Computed values

With r2SCAN, we obtain for an In atom (with a share of the trapped electrons; neighbours O at 2.10, 2.20 and 2.21 Å; nearest metal In at 2.86 Å; 1.7 Å from the defect) at an O vacancy with one H 3.1 Å away (charge -1; as H on metal; the missing O was bonded to 1 In, 1 Ga and 2 Zn; the metals nearest to the vacant site are In at 1.7 Å, In at 2.1 Å, Zn at 2.2 Å, Ga at 2.7 Å and Zn at 3.2 Å) in a-In–Ga–Zn–O with cation ratio In:Ga:Zn = 1:1:2 (remark: a learned potential made the glass; metals trap two of the electrons, and in HSE06 such forms are almost never as stable as charge +1; includes a lasting rearrangement of the glass) an increase in s-electron count within the atomic sphere relative to the same atom without the defect of 0.13. With HSE06, we obtain for a silicon-on-hafnium antisite next to substitutional yttrium on the hafnium site (Si_{Hf}–Y_{Hf}) in zircon-type HfSiO4 (charge -2, spin 1/2, about C1 symmetry, nucleus: O with 2 Si at 1.65 to 1.74 Å and 1 Y at 2.32 Å, 1.74 Å from the atom with the most spin) an oxygen-17 hyperfine interaction tensor eigenvalue closest to zero of -21.5 MHz, an oxygen-17 hyperfine interaction tensor eigenvalue with the middle absolute value of -21.7 MHz, a ¹⁷O principal hyperfine coupling constant (largest in magnitude) of -44.4 MHz and a core-polarization contribution to the ¹⁷O isotropic hyperfine coupling constant of 5.46 MHz. With PBE0-D3(BJ)/SMD//B3LYP-D4, we obtain for the aqueous cleavage of the Si-O bond of Si(OSiH3)F2-OSiH3 (a cluster model of SiO2) by HF2⁻ (4 further explicit waters, etchant at 1 mol/L, associative path) (remark: this method missed its lab check) a Gibbs free energy change from the separated reactants to the product complex at 25 °C of 0.3 kJ/mol. Calculations on Si (Fd-3m) with Be on 1.56% of the Si sites (7.7×10²⁰ cm⁻³) (periodic array of neutral dopants, at the undoped r2SCAN lattice, no spin-orbit coupling) with HSE06 on r2SCAN geometries (remark: not checked against measurements) yield a band velocity at the Fermi surface normalized to the undoped band's (corrected for the dopant array's band folding) of 0.98, a spectral weight of the band crossing E_F after unfolding of 71 %, a Be character of the band at the Fermi surface of 8.0 % and a host band weight on the substitution site before doping (at the Fermi surface) of 1.6 %. Calculations on an otherwise bare IrO2(110) slab with adsorbed GaMe3 (non-dissociative adsorption, θ = 0.83 nm⁻²) with rev-vdW-DF2 (remark: the same calculation in r2SCAN+rVV10 missed its lab check; distant slab atoms move, so it may depend on the cell's size; the thin slab distorts; at best metastable, as a reacted form is lower in r2SCAN+rVV10) yield an adsorption energy, defined as E(adsorbate/surface) − E(surface) − E(free adsorbate) of -1.86 eV. With HSEsol, we obtain for Hf on Al's site next to Mg on Al's site in theta-Al2O3 in C2/m (in its lowest form at each charge) (remark: the supercell may bias an open shell's anisotropy; not checked against measurements) a strain derivative of the defect formation energy, dE_f/dε, for biaxial tension in the (001) plane, q = +1, E_F at the VBM of -314 meV/% and a formation energy change per unit tensile strain under [100] uniaxial stress, q = +1, E_F at the valence band maximum of -76 meV/%. Calculations on a Zn atom (bonded to 4 O; to 3 O without the defect; 3.34 Å from the defect) at interstitial H (charge +1; as a hydroxyl; nearest metals Zn at 2.4 Å, Zn at 2.4 Å, Zn at 2.5 Å, Zn at 2.5 Å and Zn at 2.7 Å) in amorphous ternary oxide containing gallium and zinc in a mole ratio of 1 to 5 with r2SCAN (remark: such values missed their lab check; a learned potential made the glass; the sign means little, as η is near 1) yield a C_Q(⁶⁷Zn) of -35.2 MHz and an electric-field-gradient (EFG) asymmetry η of 0.90. With PBEsol, we obtain for Ti2N in P42/mnm (anti-rutile-type structure, in shear on (010) along [001], other stresses relaxed) (remark: not checked against measurements) an engineering shear strain γ_m corresponding to the stress maximum of 17.5 %.